Formula & System & Method & Remark & Result \\
\hline
amorphous MoO3 with 4.1 OH/nm² (model of the native oxide on Mo) & reaction C4H10O3P* + H2O → BuPO3H2 + OH* at a full inhibitor layer of butylphosphonic acid (bound by BuPO3H2 + OH* → PC4H10O3* + H2O; 3.4 per nm²), 1.46 nm² surface unit cell & r2SCAN+rVV10 & this method missed its lab check on layers' densities and losses; from a constrained structure, not a true saddle; one patch of a glass that a learned potential made & surface reaction barrier starting from the adsorbed state 1.33 eV; apparent barrier (transition state vs. separated reactants) 0.87 eV \\
bare NiSi(010), in the setting Pnma, whose b is the shortest axis & MoO2Cl2 adsorbed on a full inhibitor layer of aniline (bound by aniline → C6H6N* + H*; 2.7 per nm²), less one molecule per cell,, 1.13 nm² cell & optB88-vdW//r2SCAN+rVV10 & not checked against measurements; the slab has a lower form & molecular ΔE_ads (negative for binding) -2.53 eV \\
(2×1) oxygen-covered Mo(110) surface (½ ML in threefold sites) & HfCl4 adsorbed on a full inhibitor layer of (dimethylamino)trimethylsilane (bound by SiMe3(NMe2) → SiC3H9* + C2H6N*; 1.1 per nm²), less one molecule per cell,, 1.82 nm² surface unit cell & transition-state theory on r2SCAN+rVV10 & not checked against measurements; with estimated vibrations & Arrhenius Ea for molecular desorption at 250 °C 2.47 eV; log10 A (s⁻¹), molecular desorption, 250 °C 17.4; log10(k_des/s⁻¹) for molecular desorption at 150 °C -12.1; log10(k_des/s⁻¹) for molecular desorption at 250 °C -6.5; log10(k_des/s⁻¹) for molecular desorption at 350 °C -2.6 \\
β-Si3N4(0001) with 6.0 Si-H and 6.0 NH per nm² & MoF6 adsorbed, 1.50 nm² cell & r2SCAN+rVV10 & includes a rearrangement of the surface; the adsorbed molecule has a nearly broken bond & shortest distance from the molecule's F to the surface's Si 1.62 Å; shortest distance from the molecule's F to the surface's H 1.70 Å; maximum Mo-F bond elongation upon adsorption 25 %; sum of the Bader net atomic charges over the adsorbed molecule -1.81 e \\
bare Cu(111) & reaction [C4H11O3Si]H* + Ru(EtCp)2 → [C4H11O3Si]Ru(EtCp)* + EtCpH (Ru(EtCp)2 = bis(ethylcyclopentadienyl)ruthenium) at a full inhibitor layer of butyltrihydroxysilane (bound by Si(nBu)(OH)3 → SiC4H11O3* + ½ H2; 5.4 per nm²), 1.48 nm² cell, gas at 10 Pa & transition-state theory on optB88-vdW//r2SCAN+rVV10 & not checked against measurements; from a constrained structure, not a true saddle; the reference layer relaxed to a lower form; with estimated vibrations & log10 of the forward rate constant from the adsorbed state (s⁻¹) at 250 °C -48.9 \\
clean TiN (100) facet & reaction Mo(CO)6 → Mo(CO)5* + CO* at a full inhibitor layer of methanesulfonic acid (bound by MeSO3H → CH3SO3* + ½ H2; 5.6 per nm²), less one molecule per cell,, surface cell area 1.78 nm², p = 10 Pa & transition-state theory on rev-vdW-DF2//r2SCAN+rVV10 & not checked against measurements; a surface atom is drawn up, over an unknown barrier; from a constrained structure, not a true saddle; its electronic state is in doubt; the final products' energy is unknown; with estimated vibrations & log10 of the net rate per site in s⁻¹ at 150 °C, ignoring competing reactions -48.5; log10 of the net rate per site in s⁻¹ at 250 °C, ignoring competing reactions -39.6; log10 of the net rate per site in s⁻¹ at 350 °C, ignoring competing reactions -33.6 \\
clean ruthenium (0001) surface & reaction Hf(NMe2)4 → Hf(NMe2)3* + NMe2* (Hf(NMe2)4 = tetrakis(dimethylamido)hafnium) at a full inhibitor layer of 1,2-ethanedithiol (bound by ethanedithiol → C2H5S2* + ½ H2; 3.2 per nm²), less one molecule per cell,, 1.57 nm² surface unit cell & r2SCAN+rVV10 & an unconfirmed saddle; the inhibitors move aside, over an unknown barrier & Bader partial charge on the reacting Hf atom in the transition-state structure 2.36 e; Bader partial charge on the reacting N atom in the transition-state structure -1.09 e \\
native-oxide model for ruthenium consisting of a disordered RuO2 layer on Ru(0001) with 3.8 OH per square nanometre & reaction C3H9OSi* + H* → C3H10OSi at a full inhibitor layer of (dimethylamino)trimethylsilane (bound by SiMe3(NMe2) + H* → SiC3H9* + C2H7N; 2.5 per nm²), 1.57 nm² surface unit cell & transition-state theory on r2SCAN+rVV10 & this method missed its lab check on layers' densities and losses; its electronic state is in doubt; one patch of a glass that a learned potential made & log10[k_des(product) (s⁻¹)] at 250 °C 3.0 \\